Computed values

At the rVV10 level, a neutral S vacancy (V<sub>S</sub>) (3-fold site) in As2 Bi4 S3 (P-3m1) (36-atom cell) shows a calculated widest gap near the Fermi level of 0.284 eV and a calculated gap between filled and empty levels of 0.018 eV.
According to r2SCAN+rVV10, TiV5 (C2/m) has a calculated band gap of 0.0 eV.
At the PBEsol level, Ba2 Ca1 O12 Pb1 Ti4 (Fmm2) (remark: doubtful: the cell and its end members may not have kept one structure) shows an energy of mixing from BaPbTi2O6 and BaCaTi2O6 in the Pmm2 structure of 0.814 meV/atom.
At the PBEsol level, Al1 Br1 Cl5 Ti1 (P1) (remark: doubtful: the cells may differ in a second way, such as a distortion that only some of them made, so their differences needn't come from the stated change) shows an energy of mixing from TiAlBr6 and TiAlCl6 in the R-3 structure of 6.119 meV/atom.
According to r2SCAN+D3(BJ)+SOC, a B-on-C substitution (B<sub>C</sub>) (site 2 of 2) in C3 Hf8 N2 (C2/m) (1 in 6) has a density of states within about 0.4 eV of the Fermi level of 0.376 states/eV per atom.
At the LDA level, CdZn2HgSTe3 (Amm2) shows a formation energy of -0.3 eV per atom.
At the vdW-DF3-opt1 level, C1 Fe2 Ge2 Sc1 Y1 (Cm) shows a density of states within about 0.4 eV of the Fermi level of 0.557 states/eV per atom.
According to PBEsol+SOC, MnCo2Sn (Fm-3m) has a density of states within about 0.4 eV of the Fermi level of 0.443 states/eV per atom, a largest spin moment on one atom of 3.129 μB and a largest orbital moment on one atom, in size of 0.034 μB. When MnCo2Sn (Fm-3m) is measured, the ordered moment is 3.6 μB (L2_1, for Mn).
According to rVV10, a sheet of SnS2 (R-3m) (3 layers) has an electron affinity of 5.6 eV. Experimentally, SnS2 (P-3m1) has an electron affinity of 4.24 eV.
At the HISS level, B2 Ce1 Co3 (P6/mmm) shows a density of states within about 0.4 eV of the Fermi level of 0.306 states/eV per atom.
At the LDA level, Bi2 Ca3 H1 Na1(010) (Immm) (9.4 Å film) (remark: doubtful: it includes the strain energy of another functional's geometry) shows a surface energy of 0.8 J/m².
At the MACE-MPA-0 (machine-learned potential) level, Pt substituting for Ni in SrNiCuZn (R3m) (1 in 8) shows a substitution energy of -1.2 eV.
At the v2-sregTM level, Hg3 Sr1(0001) (P6<sub>3</sub>/mmc) (10.2 Å film) shows a work function of 3.6 eV.
At the PET-MAD-S 1.6 (machine-learned potential) level, neutral N in an interstitial position (N<sub>i</sub>) in Ag3 Ca1 Ga2 (P6/mmm) (36-atom cell, from the pure elements) shows a formation energy of 0.5 eV.
At the HSE06 level, a neutral Ta interstitial in Ba3Sc2TaO9 (P-3m1) (30-atom cell) shows a density of states within about 0.4 eV of the Fermi level of 0.056 states/eV per atom.
At the r²SCAN level, Br6 Cs2 Np1(111) (Fm-3m) (19.0 Å film) shows a largest spin moment on one atom of 3.183 μB.